DFT results

According to LAK on r2SCAN geometries, an O atom (bonded to 2 In and 2 Zn; 3.17 Å from the defect) at an O vacancy with one H 3.5 Å away (charge -1; as H on metal; the missing O was bonded to 1 In and 3 Zn; the metals nearest to the vacant site are Zn at 1.5 Å, Zn at 2.0 Å, Zn at 2.1 Å, In at 2.1 Å and In at 3.5 Å) in indium zinc oxide (amorphous, 1 In per 3 Zn) (remark: such values missed their lab check; a learned potential made the glass; it may ionize in a larger cell; metals trap two of the electrons, and in HSE06 such forms are almost never as stable as charge +1; the sign means little, as η is near 1) has a C_Q(¹⁷O) of -2.14 MHz.

At the HSE06 on r2SCAN geometries level, an O atom (bonded to 3 Ga; 3.54 Å from the defect) at interstitial H (charge -1; as a hydroxyl; nearest metals Zn at 2.3 Å, Ga at 2.4 Å, Ga at 2.5 Å, Zn at 2.6 Å and Ga at 3.3 Å) in amorphous Ga-Zn oxide (Ga:Zn = 2:1) (remark: such values missed their lab check; a learned potential made the glass; it may ionize in a larger cell; metals trap two of the electrons) shows a C_Q(¹⁷O) of 5.83 MHz.

At the r²SCAN level, an O atom (bonded to 1 In and 2 Zn; 3.73 Å from the defect) at interstitial H (charge -1; as a hydroxyl; nearest metals Zn at 2.3 Å, In at 2.4 Å, Zn at 2.5 Å, Zn at 2.6 Å and In at 3.1 Å) in amorphous In-Zn oxide (In:Zn = 1:2) (remark: such values missed their lab check; a learned potential made the glass; it may ionize in a larger cell; metals trap two of the electrons, and in HSE06 such forms are almost never as stable as charge +1; includes a lasting rearrangement of the glass) shows a C_Q(¹⁷O) of 4.55 MHz and an EFG asymmetry parameter η of 0.37.

At the LAK on r2SCAN geometries level, an O atom (bonded to 1 In and 3 Zn at 1.84 to 2.16 Å) in indium zinc oxide (amorphous, 1 In per 5 Zn) (defect-free, melt-quenched sample 3) (remark: such values missed their lab check; a learned potential made the glass) shows a C_Q(¹⁷O) of 1.21 MHz.